First-principles data

## Pt2Ta(110) in #62
r²SCAN results
work function: 4.72 eV

## Ta2SrN2(01-15) in #166
r²SCAN results
work function: 2.60 eV